Calculated properties

β-gallium sesquioxide (C2/m), Os dopant on a Ga site, charge +1, spin 1, on the Ga site with 6 O at a mean 2.00 Å, about Cs symmetry, nucleus: Ga with 6 O at 1.92 to 2.09 Å, 3.11 Å from the atom with the most spin, mean of 2 alike; r2SCAN on HSE06 geometries; quadrupole coupling eQVzz/h of ⁶⁹Ga 10.1 MHz; net spin on the atom (in its Voronoi cell) -0.002 electrons
gas-phase reaction between MoO2Br2 and SiHCl yielding the insertion product MoO2(SiHBrCl)Br; ωB97M-V//ωB97X-D3(BJ) (remark: this method missed its lab check on activation energies); transition-state enthalpy at 298 K (relative to the separated reactants, singlet path, step 2 of 2) -146.6 kJ/mol
Y2Si2O7 in the amorphous state, reaction Y-O + NH3 → Y-NH2 + H-O of one molecule with one Y-O bond, at one 2.3 Å bond picked as typical, with the attacked Y bonded to 7 O, and the leaving O to 1 Si and 3 Y at angles of 98°, 105° and 129° to the bond; r2SCAN+rVV10 (remark: a learned potential made the glass; other bonds change too; the attacked bond doesn't fully break); zero-point correction to the transition-state energy (relative to the free gas and the empty glass) 0.06 eV; zero-point correction to the reaction energy (from the free gas and the empty glass) 0.09 eV
hydrolysis of the In–P bond in the InP cluster model In(OH)2(H2O)-PH2 by H2O in aqueous solution, no further explicit waters, etchant at 1 mol/L, hydrolysis; r2SCAN-D4/SMD//B3LYP-D4 (remark: this method missed its lab check; the change with temperature is unreliable; the metal has fewer neighbors than in many solids, so may react far more easily than its film; the metal may hold too few waters; ωB97M-V's barriers on metals are below measured ones); log10 of the Eyring rate per bond in s⁻¹ (80 °C, in pure water) -0.7; log10 of the Eyring rate per bond in s⁻¹ (160 °C, in pure water) 0.8
gaseous In(NMe2)2, name: bis(dimethylamido)indium; binary-encounter-Bethe (BEB) theory on G0W0 levels//ωB97X-D3(BJ) (remark: not checked against measurements); electron-impact ionization rate coefficient (Maxwellian electrons, kT = 2 eV) 1.3e-15 m³/s; electron-impact ionization rate coefficient (Maxwellian electrons, kT = 3 eV) 7.3e-15 m³/s; electron-impact ionization rate coefficient (Maxwellian electrons, kT = 5 eV) 3.8e-14 m³/s; electron-impact ionization rate coefficient (Maxwellian electrons, kT = 10 eV) 1.7e-13 m³/s
HfO2:Er (Pca2₁, 6.25% cation-site substitution, 1.56% of O sites vacant for charge balance), (111) film at -2% biaxial strain, one quasi-random Hf30Er2O63 cell, uniform polarization reversal with oxygen crossing the cation planes, through Pbcm; r2SCAN+rVV10 (remark: this method missed its lab check; real films switch at far lower fields); intrinsic coercive field from the path's steepest slope (forward) 17.2 MV/cm; intrinsic coercive field from the path's steepest slope (backward) 16.2 MV/cm
Mo(PF3)6 on Mo(110) with 1.7 preadsorbed PF3 per nm², 1.75 nm² cell; r2SCAN+rVV10//rev-vdW-DF2 (remark: the same calculation in rev-vdW-DF2 missed its lab check on clean surfaces); adsorption energy (negative if bound) -0.82 eV; change in adsorption energy from the clean surface (positive if weaker) -0.16 eV
alpha-Al2O3 (R-3c), Rh on Al's site, charge +1, spin 1/2, about C1 symmetry, nucleus: Al with 6 O at 1.82 to 2.05 Å, 2.7 Å from the atom with the most spin; r2SCAN on HSE06 geometries; quadrupole coupling eQVzz/h of ²⁷Al 6.23 MHz; net spin on the atom (in its Voronoi cell) 0.002 electrons
a-InGaZnO (In:Ga:Zn = 2:1:2), O atom (bonded to 2 In and 2 Zn; 3.40 Å from the defect) at an O vacancy holding two H (charge +2; as one H on metal and a hydroxyl; the missing O was bonded to 3 In and 1 Zn; nearest metals Zn at 1.9 Å, In at 2.1 Å, In at 2.2 Å, Ga at 3.7 Å and In at 3.8 Å); DFT-r2SCAN (remark: not checked against measurements; a learned potential made the glass; without the cell's charged background, about 0.2 eV higher per unit of positive charge; with the core hole its sign may differ); initial-state O 1s binding-energy shift (relative to its element's mean in the defect-free film) 0.30 eV; initial-state O 1s binding-energy shift (relative to the same atom without the defect) 0.07 eV
trigonal ditantalum carbide (Ta2C) (P-3m1), In dopant on a Ta site, rich limits set by the pure elements or spontaneous vacancies, ignoring other compounds; PBEsol on r2SCAN geometries (remark: not checked against measurements); solution energy (Ta-rich, In from bulk In) 3.33 eV; solution energy (C-rich, In from bulk In) 2.33 eV
bare α-quartz SiO2(0001), closed by siloxane bridges, reaction ZrCp(NMe2)3 → Zr(C5H5)(NMe2)2* + NMe2* (dissociative adsorption), 1.44 nm² cell; r2SCAN+rVV10 (remark: this method missed its lab check on barriers; another bond may react more easily; may be largely strain; the saddle may be that of another motion); reverse barrier (from an intermediate) 0.08 eV
a-InGaZnO (In:Ga:Zn = 1:3:6), O atom (bonded to 1 Ga and 2 Zn; 3.61 Å from the defect) at an O vacancy holding one H (charge +1; as H on metal; the missing O was bonded to 2 Ga and 1 Zn; nearest metals Ga at 1.8 Å, Ga at 1.8 Å, Zn at 2.6 Å, Zn at 3.2 Å and Ga at 3.4 Å); HSE06 on r2SCAN geometries (remark: such values missed their lab check; a learned potential made the glass); quadrupole coupling C_Q of ¹⁷O 4.48 MHz